Computed values

Within r²SCAN, a (0 1 1) slab of AgNb3O8 [Ibam] (O termination above O, from the bulk band edges) is found to have an E_vac − E_CBM of 5.57 eV. Cl replacing O (ClO) in β-SrAl2O4 [P63] (Wyckoff 6c, x = 0.21, y = 0.42, z = 0.82, in the chemical potential limit that most favors the defect) was studied in r2SCAN with HSE06 band edges, where its defect formation energy with EF halfway between the VBM and CBM equals 1.40 eV. The (10-11) surface of rhombohedral SbI3 [R-3] (ending in I over I and Sb, from the bulk band edges) was studied in r2SCAN+rVV10, where its valence band maximum below the vacuum level equals 6.21 eV. Within r²SCAN, a (1 0 3) slab of YbRh2Ge2 [I4/mmm] (Rh termination above Ge) is found to have a work function of 4.15 eV. Nb replacing Zr (NbZr) in Pb5ZrTi4O15 [Cmm2] was studied in HSE (remark: further charges may be stable), where its (0/1+) donor level above the valence band equals 2.99 eV and its (0/1+) donor level below the conduction band equals 0.22 eV. Within HSE, an O vacancy defect (VO) in SrSeO3 [P21/m] (2e site (0.83, 0.25, 0.89)) is found to have a (1+/2+) double donor level above the valence band of 1.57 eV, a (1+/2+) double donor level below the conduction band of 3.58 eV, a (0/1+) donor level above the valence band of 1.96 eV and a (0/1+) donor level below the conduction band of 3.19 eV. Within r²SCAN, the (20-1) surface of Fe2InO4 [P2/c] (ending in O over Fe, O, O, In, O, Fe and O, from the bulk band edges) is found to have an E_vac − E_CBM of 4.39 eV. O replacing As (OAs) in Be2SnSiAs4 [I-4] was studied in r2SCAN with HSE06 band edges, where its (0/1+) donor level above the valence band equals 0.28 eV, its (0/1+) donor level below the conduction band equals 1.04 eV, its (1−/0) acceptor level above the valence band equals 0.62 eV and its (1−/0) acceptor level below the conduction band equals 0.69 eV. Within r²SCAN, a (1 0 0) slab of InNbF6 [Fm-3m] (F termination above InNbF4, from the bulk band edges) is found to have a valence band maximum below the vacuum level of 7.24 eV. Within r2SCAN with HSE06 band edges, Co replacing Mg (CoMg) in SrMg3SiN4 [I41/a] (16f site, fractional coordinates 0.02, 0.41, 0.56) is found to have a (2−/1−) double acceptor level above the valence band of 3.48 eV and a (2−/1−) double acceptor level below the conduction band of 0.28 eV. Within r²SCAN, a random alloy of Al3.5B0.5C3 [R-3m] is found to have a cell volume per atom of 11.0 Å3/atom. A (0 1 1) slab of TlFe2S2 [Cmcm] (S termination above S and Tl2Fe4, from the bulk band edges) was studied in HSE, where its E_vac − E_CBM equals 3.13 eV. Within HSE, the Ca self-interstitial (Ca_{i}) in CaSc2S4 [Pnma] (remark: further charges may be stable) is found to have a (1+/2+) double donor level above the valence band of 2.17 eV, a (1+/2+) double donor level below the conduction band of 0.10 eV, a (0/1+) donor level above the valence band of 2.24 eV and a (0/1+) donor level below the conduction band of 0.03 eV. A (10-11) slab of Ba3In2Al3 [P63/mmc] (BaAl termination above Ba and, on the other side, Ba termination above In) was studied in r²SCAN, where its mean surface excess energy per unit area equals 0.62 J m-2 and its isotropic part of the mean tensile surface stress equals 0.1 N/m. N replacing Se (NSe) in ordered CdSe0.2S0.8 [R3m] was studied in r2SCAN+rVV10 with HSE06 band edges (remark: further charges may be stable), where its (1−/0) acceptor level above the valence band equals 0.56 eV and its (1−/0) acceptor level below the conduction band equals 1.16 eV. Within r2SCAN with HSE06 band edges, In on Cu's site in Cu2In2SeS3 [C2] (in the growth that favours it most) (remark: further charges may be stable) is found to have a formation energy E_f of the defect with charge +2 for a Fermi level at the top of the valence band of -0.49 eV, a formation energy E_f of the defect with charge +1 for a Fermi level at the top of the valence band of 0.56 eV and a formation energy E_f of the defect with charge 0 for a Fermi level at the top of the valence band of 1.63 eV. The (110) surface of Ag2InGaTe4 [I-4] (ending in Te over AgIn, from the bulk band edges) was studied in HSE, where its E_vac − E_CBM equals 4.29 eV. TlMo2O2Cl7 [Pmmn] was studied in r2SCAN+U+rVV10, where its Mo–O nearest-neighbor distance equals 1.65 Å, its Mo–Cl nearest-neighbor distance equals 2.32 Å and its Tl–Cl nearest-neighbor distance equals 3.29 Å. Within r2SCAN+rVV10 with HSE06 band edges, F replacing Te (FTe) in hexagonal CdTe (growth conditions giving the lowest defect formation energy) is found to have a formation energy E_f of the defect with charge +1 for a Fermi level at the top of the valence band of 0.58 eV, a formation energy E_f of the defect with charge 0 for a Fermi level at the top of the valence band of 2.07 eV and a formation energy E_f of the defect with charge -1 for a Fermi level at the top of the valence band of 2.88 eV. O on F's site in BaZnGaF7 [P21/c] (site 4e at 0.02 0.52 0.73, in the growth that favours it most) was studied in r2SCAN with HSE06 band edges, where its defect formation energy with EF halfway between the VBM and CBM equals 1.42 eV. Ge vacancy in SnGeTe2 [Pnma] (in the growth that favours it most) was studied in r2SCAN+rVV10 with HSE06 band edges, where its defect formation energy with EF halfway between the VBM and CBM equals -0.32 eV. Within r2SCAN with HSE06 band edges, a P vacancy defect (VP) in Ca5Al2P6 [Pbam] (Wyck. 4h, x/a = 0.01, y/b = 0.41, z/c = 0.5, allowed chemical potentials that minimize the defect's E_f) (remark: further charges may be stable) is found to have a defect formation energy with EF halfway between the VBM and CBM of 1.20 eV. The (001) surface of AlF3 [Cmcm] (ending in half a plane of F over F and Al, from the bulk band edges) was studied in r²SCAN, where its E_vac − E_CBM equals 3.17 eV. Within r2SCAN with HSE06 band edges, F on O's site in LiNbO2 [R3m] (site 3a at 0 0 0.42) (remark: further charges may be stable) is found to have a luminescence band width at 300 K for capture of a hole by the defect with charge 0 of 0.45 eV. As on P's site in CdP4 [P21/c] (site 4e at 0.26 0.21 0.75, in the growth that favours it most) was studied in r2SCAN with HSE06 band edges, where its defect formation energy with EF halfway between the VBM and CBM equals 0.13 eV. A (11-20) slab of ordered Mg0.5Zn0.5Se [P3m1] (MgZnSe2 termination above MgZnSe2) was studied in r2SCAN+rVV10, where its Δz of surface Mg (positive away from the slab center) equals -0.30 Å and its Δz of surface Zn (positive away from the slab center) equals -0.56 Å. Ta replacing Hf (TaHf) in Ba3HfF10 [Cmcm] was studied in HSE, where its (0/1+) donor level above the valence band equals 5.94 eV, its (0/1+) donor level below the conduction band equals 3.01 eV, its (1−/0) acceptor level above the valence band equals 8.53 eV and its (1−/0) acceptor level below the conduction band equals 0.43 eV. A N vacancy defect (VN) in zinc-blende AlN was studied in r2SCAN with HSE06 band edges, where its ZPL position for electron capture by a center of charge +2 equals 3.42 eV, its lattice reorganization energy λ (e⁻ capture, initial q = +2) equals 1.04 eV, its average vibrational quantum for electron capture by a centre of charge +2 equals 59 meV, its lower bound on the Huang–Rhys factor S for electron capture in charge state +2 equals 17.6, its classical NMP barrier (e⁻ capture, initial charge state +2) equals 1.37 eV and its peak emission energy Eem for electron capture at charge +2 (if radiative) equals 2.38 eV. Within r2SCAN with HSE06 band edges, Al on Hf's site in Hf2N2S [P-3m1] (in the growth that favours it most) is found to have a defect formation energy with EF halfway between the VBM and CBM of 1.77 eV. Within r2SCAN with HSE06 band edges, interstitial H in CuAlTeS [Cc] is found to have a (0/1+) donor level above the valence band of 0.78 eV, a (0/1+) donor level below the conduction band of 1.70 eV, a (1−/0) acceptor level above the valence band of 0.94 eV and a (1−/0) acceptor level below the conduction band of 1.54 eV. Within r2SCAN+rVV10 with HSE06 band edges, Al replacing Si (AlSi) in CsSmSiS4 [P212121] is found to have a ZPL position for electron capture by a center of charge 0 of 2.86 eV, a lattice reorganization energy λ (e⁻ capture, initial q = 0) of 1.08 eV, an average vibrational quantum for electron capture by a centre of charge 0 of 29 meV, a lower bound on the Huang–Rhys factor S for electron capture in charge state 0 of 37.2, a classical NMP barrier (e⁻ capture, initial charge state 0) of 0.74 eV and a peak emission energy Eem for electron capture at charge 0 (if radiative) of 1.78 eV. The (10-1) surface of GdP5 [P21/m] (ending in 2 P over GdP2, from the bulk band edges) was studied in r²SCAN, where its E_vac − E_CBM equals 5.21 eV.